{"compound": "NaMnPuBr6", "space_group": "P-31c", "method": "r2SCAN+U+rVV10 shifted to the HSE06 gap", "direct absorption onset at α = 1 μm⁻¹ [eV]": 4.68, "calculated optical absorption onset relative to E_g [eV]": 1.31, "direct absorption onset at α = 10 μm⁻¹ [eV]": 5.57, "direct optical absorption coefficient α at λ = 589 nm [per μm]": 0.00, "ideal solar cell efficiency η (thickness L = 0.5 μm, direct absorption) [%]": 0.3}
{"compound": "CsH3As4O12", "space_group": "P1, No. 1", "method": "r2SCAN shifted to the HSE06 gap", "direct absorption onset at α = 1 μm⁻¹ [eV]": 5.43, "calculated optical absorption onset relative to E_g [eV]": 0.32, "direct absorption onset at α = 10 μm⁻¹ [eV]": 6.30, "direct optical absorption coefficient α at λ = 589 nm [per μm]": 0.00, "ideal solar cell efficiency η (thickness L = 0.5 μm, direct absorption) [%]": 0.0}
{"compound": "ScV3O9", "space_group": "C2/c", "method": "r2SCAN shifted to the HSE06 gap", "direct absorption onset at α = 1 μm⁻¹ [eV]": 4.17, "calculated optical absorption onset relative to E_g [eV]": 0.06, "direct absorption onset at α = 10 μm⁻¹ [eV]": 4.41, "direct optical absorption coefficient α at λ = 589 nm [per μm]": 0.00, "ideal solar cell efficiency η (thickness L = 0.5 μm, direct absorption) [%]": 0.0}
{"compound": "2H-ZnS", "method": "r2SCAN shifted to the HSE06 gap", "direct absorption onset at α = 1 μm⁻¹ [eV]": 3.49, "calculated optical absorption onset relative to E_g [eV]": 0.04, "direct absorption onset at α = 10 μm⁻¹ [eV]": 4.78, "direct optical absorption coefficient α at λ = 589 nm [per μm]": 0.00, "ideal solar cell efficiency η (thickness L = 0.5 μm, direct absorption) [%]": 1.3}
{"compound": "NaCuGaF6 (sodium copper gallium fluoride)", "space_group": "P-31c, No. 163", "method": "r2SCAN shifted to the HSE06 gap", "direct absorption onset at α = 1 μm⁻¹ [eV]": 4.50, "calculated optical absorption onset relative to E_g [eV]": 0.04, "direct absorption onset at α = 10 μm⁻¹ [eV]": 7.75, "direct optical absorption coefficient α at λ = 589 nm [per μm]": 0.00, "ideal solar cell efficiency η (thickness L = 0.5 μm, direct absorption) [%]": 0.0}
{"compound": "KCoPO4·H2O", "space_group": "Pc, No. 7", "method": "r2SCAN+U shifted to the HSE06 gap", "direct absorption onset at α = 1 μm⁻¹ [eV]": 4.98, "calculated optical absorption onset relative to E_g [eV]": 0.13, "direct absorption onset at α = 10 μm⁻¹ [eV]": 6.98, "direct optical absorption coefficient α at λ = 589 nm [per μm]": 0.00, "ideal solar cell efficiency η (thickness L = 0.5 μm, direct absorption) [%]": 0.0}
{"compound": "Cs3B6H12S4Br", "space_group": "P63mc", "method": "r2SCAN shifted to the HSE06 gap", "direct absorption onset at α = 1 μm⁻¹ [eV]": 6.08, "calculated optical absorption onset relative to E_g [eV]": 0.06, "direct absorption onset at α = 10 μm⁻¹ [eV]": 6.20, "direct optical absorption coefficient α at λ = 589 nm [per μm]": 0.00, "ideal solar cell efficiency η (thickness L = 0.5 μm, direct absorption) [%]": 0.0}
{"compound": "AcMgPuO6 (actinium magnesium plutonium oxide)", "space_group": "P312, No. 149", "method": "r2SCAN shifted to the HSE06 gap", "direct absorption onset at α = 1 μm⁻¹ [eV]": 3.01, "calculated optical absorption onset relative to E_g [eV]": 0.07, "direct absorption onset at α = 10 μm⁻¹ [eV]": 3.42, "direct optical absorption coefficient α at λ = 589 nm [per μm]": 0.00, "ideal solar cell efficiency η (thickness L = 0.5 μm, direct absorption) [%]": 4.4}
{"compound": "TlP2IO8", "space_group": "C2/m, No. 12", "method": "r2SCAN shifted to the HSE06 gap+SOC", "direct absorption onset at α = 1 μm⁻¹ [eV]": 3.32, "calculated optical absorption onset relative to E_g [eV]": 0.04, "direct absorption onset at α = 10 μm⁻¹ [eV]": 3.55, "direct optical absorption coefficient α at λ = 589 nm [per μm]": 0.00, "ideal solar cell efficiency η (thickness L = 0.5 μm, direct absorption) [%]": 2.1}
{"compound": "ZrTaVO6", "space_group": "P42nm", "method": "r2SCAN+U shifted to the HSE06 gap", "direct absorption onset at α = 1 μm⁻¹ [eV]": 3.10, "calculated optical absorption onset relative to E_g [eV]": 0.10, "direct absorption onset at α = 10 μm⁻¹ [eV]": 4.92, "direct optical absorption coefficient α at λ = 589 nm [per μm]": 0.00, "ideal solar cell efficiency η (thickness L = 0.5 μm, direct absorption) [%]": 2.3}
{"compound": "HPOF2", "space_group": "Pbca, No. 61", "method": "r2SCAN+rVV10 shifted to the HSE06 gap", "direct absorption onset at α = 1 μm⁻¹ [eV]": 9.14, "calculated optical absorption onset relative to E_g [eV]": 0.15, "direct absorption onset at α = 10 μm⁻¹ [eV]": 9.27, "direct optical absorption coefficient α at λ = 589 nm [per μm]": 0.00, "ideal solar cell efficiency η (thickness L = 0.5 μm, direct absorption) [%]": 0.0}
{"compound": "Cs2BaI4", "space_group": "C2/m", "method": "r2SCAN+rVV10 shifted to the HSE06 gap", "direct absorption onset at α = 1 μm⁻¹ [eV]": 4.90, "calculated optical absorption onset relative to E_g [eV]": 0.64, "direct absorption onset at α = 10 μm⁻¹ [eV]": 5.33, "direct optical absorption coefficient α at λ = 589 nm [per μm]": 0.00, "ideal solar cell efficiency η (thickness L = 0.5 μm, direct absorption) [%]": 0.0}